Formula; Symmetry; System; Theory; Calculated energy gap [eV]
hafnium titanium nitride Hf3TiN4; Pm-3m, No. 221; +1.5% uniaxial strain along [111]; r²SCAN; 0.00